Simulation summary

At the B2GP-PLYP-D3(BJ)//ωB97X-D3(BJ) level, dissociative electron capture by gaseous YI3 to give YI2 + I⁻ (remark: not checked against measurements) shows a thermochemical threshold energy at 0 K of 0.93 eV. According to ωB97M-V//ωB97X-D3(BJ), the gas-phase dissociative electron attachment e⁻ + Zn(CH2tBu)Cl → ZnCl + CH2tBu⁻ (remark: not checked against measurements) has a thermochemical threshold energy at 0 K of 3.00 eV. At the r²SCAN-D4//ωB97X-D3(BJ) level, the gas-phase ion-pair formation e⁻ + SiEt2Cl2 → SiEtCl2⁻ + C2H5⁺ + e⁻ (remark: not checked against measurements) shows a thermochemical threshold energy at 0 K of 9.76 eV. At the ωB97M-V//ωB97X-D3(BJ) level, the gas-phase dissociative electron attachment e⁻ + Si(O)MeCl → Si(O)Me + Cl⁻ (remark: not checked against measurements) shows a thermochemical threshold energy at 0 K of 1.02 eV. At the ωB97M-V//ωB97X-D3(BJ) level, the gas-phase electron-impact dissociative ionization e + In(OH)2 → In(OH)⁺ + OH + 2e (remark: not checked against measurements) shows a thermochemical threshold energy at 0 K of 10.82 eV. At the ωB97M-V//ωB97X-D3(BJ) level, the gas-phase dissociative electron attachment e⁻ + ZrI4 → ZrI3⁻ + I (remark: not checked against measurements; a ground state's spin is unsure) shows a thermochemical threshold energy at 0 K of 1.29 eV. According to B2GP-PLYP-D3(BJ)//ωB97X-D3(BJ), the gas-phase dissociative ionization e⁻ + MgCl → Mg + Cl⁺ + 2 e⁻ (remark: not checked against measurements) has a thermochemical threshold energy at 0 K of 16.13 eV. According to CCSD(T)//ωB97X-D3(BJ), the Br-loss channel forming CBr2⁻ in DEA to gaseous CBr3 (remark: not checked against measurements) has a thermochemical threshold energy at 0 K of 0.30 eV. At the B2GP-PLYP-D3(BJ)//ωB97X-D3(BJ) level, the gas-phase dissociative electron attachment e⁻ + ReH → Re + H⁻ (remark: not checked against measurements) shows a thermochemical threshold energy at 0 K of 1.53 eV. At the ωB97M-V//ωB97X-D3(BJ) level, neutral THF loss from gaseous GeCl2(thf) upon electron attachment to give GeCl2⁻ (thf: tetrahydrofuran) (remark: not checked against measurements) shows a thermochemical threshold energy at 0 K of -0.60 eV. According to CCSD(T)//ωB97X-D3(BJ), the gas-phase ion-pair formation e⁻ + SiMeF3 → SiMeF2⁺ + F⁻ + e⁻ (remark: not checked against measurements) has a thermochemical threshold energy at 0 K of 11.43 eV. At the CCSD(T)//ωB97X-D3(BJ) level, the gas-phase dissociative electron attachment e⁻ + B(OMe)3 → B(OMe)2⁻ + OCH3 (remark: not checked against measurements) shows a thermochemical threshold energy at 0 K of 5.31 eV.